DFT results

a-InGaZnO4 at a low density of 5.24 g/cm³, O atom (bonded to 2 In and 2 Zn; 3.78 Å from the defect) at interstitial H (charge -1; as a hydroxyl; nearest metals Zn at 2.5 Å, In at 2.7 Å, In at 2.9 Å, Zn at 3.0 Å and In at 3.4 Å) by r2SCAN (remark: such values missed their lab check; a learned potential made the glass; the structure isn't a minimum in HSE06; it may ionize in a larger cell; metals trap two of the electrons, and in HSE06 such forms are almost never as stable as charge +1; the sign means little, as η is near 1) → ¹⁷O quadrupole coupling constant (C_Q) -1.93 MHz, quadrupole asymmetry parameter η 0.93